DFT (r2SCAN) gives the (001) surface of Pb2SeTe (I41/amd) (9.4 Å film) an electron affinity χ of 3.93 eV.
optPBE-vdW gives a 2D sheet of monoclinic LiZnCl₃ (C2/m) (2L) an electron affinity χ of 3.48 eV.
hybrid DFT (HSE06) predicts that an orthorhombic Cd₄HgS₄Se(100) slab (Imm2) (8.3 Å slab) has an electron affinity χ of 4.17 eV.
DFT (r2SCAN) predicts that an orthorhombic YGe₂NbO₆(010) slab (Amm2) (6.2 Å slab) has an electron affinity χ of 3.17 eV.
vdW-DF-cx predicts that the (010) surface of CaLaAgTe3 (P21/m) (10.8 Å film) has an electron affinity χ of 3.94 eV.
r²SCAN+D3(BJ) gives a monoclinic FrVTe₂(001) slab (C2/c) (5.6 Å slab) an electron affinity χ of 3.76 eV.
sX-LDA predicts that an orthorhombic Cd₂ZnS₂Te(100) slab (Imm2) (8.3 Å slab) has an electron affinity χ of 4.12 eV.
DFT (PBEsol) predicts that an orthorhombic BaCaSi(100) slab (Pnma) (4.2 Å slab) has an electron affinity χ of 1.98 eV.